Calculated properties

Task: estimate the r2SCAN+rVV10 result for the (110) facet of tetragonal V₅W₄Cr in P4/mmm, tetragonal (film thickness 8.5 Å).
Answer: work function 5.0 eV

Q: What does r2SCAN+D3(BJ) give for the (101) facet of tetragonal Rh₅Zn₄Si in P4/mmm, tetragonal (film thickness 8.7 Å)?
A: The work function is 4.2 eV.

Task: estimate the DFT (PBEsol) result for the (110) surface of Ti2NbSn in Ama2 (10.7 Å film).
Answer: work function 3.9 eV

Q: What does DFT (PBEsol) give for the (100) facet of tetragonal La₂Ni₂Sn in P4/mbm, tetragonal (film thickness 7.5 Å)?
A: The work function is 2.6 eV.

Task: estimate the r2SCAN meta-GGA result for the (010) facet of monoclinic CaGa₄ in C2/m, monoclinic (film thickness 6.1 Å) (remark: doubtful).
Answer: work function 3.8 eV

Task: estimate the r2SCAN+SOC result for the (112̄0) facet of rhombohedral Zr₂GaC in R3m, rhombohedral (film thickness 6.6 Å).
Answer: work function 2.7 eV

Task: estimate the r2SCAN meta-GGA result for the (112̄0) facet of hexagonal Co (cobalt) in P6/mmm, hexagonal (film thickness 9.7 Å).
Answer: work function 4.9 eV
Experimentally, Co (P63/mmc) has a work function of 4.97 eV (photoelectric).

Q: What does r2SCAN+rVV10 give for the (001) facet of tetragonal YCo₄Sn₆ in I4̄2m, tetragonal (film thickness 9.3 Å)?
A: The work function is 4.8 eV.